{"compound": "LaAlTeO6", "space_group": "P-31c", "method": "r2SCAN", "calculated E_gap [eV]": 4.51}
{"compound": "BCaLaO4", "space_group": "Pnma, #62", "method": "r2SCAN", "formation energy from the elements [eV per atom]": -3.30}
{"compound": "Cs2HgI4", "space_group": "P21/m, #11", "method": "r2SCAN+rVV10", "spontaneous polarisation [μC/cm²]": 0.0}
{"compound": "Cu2Nd2O5", "space_group": "Pbam, #55", "system": "at T = 300 K", "method": "r2SCAN", "κL along a [W/(m·K)]": 2.3, "κL along b [W/(m·K)]": 2.1, "lattice thermal conductivity along the c axis [W/(m·K)]": 3.6}
{"compound": "MgNiO2", "space_group": "R-3m, #166", "method": "HSE06", "electronic contribution to the dielectric constant": 3.77, "optical refractive index": 1.94, "birefringence": 0.029, "normal-incidence reflectance below the band gap": 0.103, "electronic polarizability αe [Å³ per formula unit]": 4.23}
{"compound": "Pt2Ga2O7", "space_group": "Fd-3m", "method": "r2SCAN", "remark": "has imaginary modes", "largest imaginary phonon frequency [cm⁻¹]": -55, "maximum phonon frequency [cm⁻¹]": 824}
{"compound": "HfLa2N2Se2", "space_group": "I4/mmm, #139", "method": "HSE06 + spin-orbit coupling", "thermopower of the undoped material at 900 K assuming DOS-proportional scattering [uV/K]": 8}
{"compound": "YIn3S6", "space_group": "P21/m", "system": "at 600 K", "method": "r2SCAN", "κL along a [W/(m·K)]": 0.94, "κL along b [W/(m·K)]": 1.1, "lattice thermal conductivity along the c axis [W/(m·K)]": 0.66}